DFT results

| Formula | Case | Theory | Remark | Result |
|---|---|---|---|---|
| zinc-blende CdS | Na-for-Cd substitution (NaCd) | DD-RSH-CAM | - | closest sodium–sulfur distance, charge state +1 2.54 Å; displacement of Na from the lattice site in charge state +1 0.71 Å; closest sodium–sulfur distance, charge state -1 2.62 Å; displacement of Na from the lattice site in charge state -1 0.05 Å |
| substitutional defect Na_Mo in an unsupported 2H-MoS2 sheet one monolayer thick | - | hybrid DFT (HSE06) | such sites, shapes and spins missed their lab check | nearest-neighbor distance of the Na atom (to S) in the -1 charge state 2.60 Å; net Bader charge of Na in the -1 charge state 0.81 e; spin magnetic moment per supercell, charge state -2 1 Bohr magnetons; nearest-neighbor distance of the Na atom (to S) in the -2 charge state 2.58 Å; net Bader charge of Na in the -2 charge state 0.81 e |